DFT results

Calculations on Si2OCl2 [C2/m] with r²SCAN+D4 yield a density of 1.90 g/cm³ and an energy above competing phases of 188 meV/atom.